With DFT-PBEsol, we obtain for the band of the O-H stretch of weakly hydrogen-bonded OH bonded to Si (one mode per cell) at the reacting site before the step O-H* + SiMe3(NMe2) → O-SiMe3* + HNMe2 on α-quartz SiO2(10-10) (7.6 vicinal silanols nm⁻²) (in-plane cell area of 1.3 nm²) (remark: not checked against measurements; rough, from few k-points) an infrared intensity (per cell, summed over both in-plane directions) of 850 km/mol.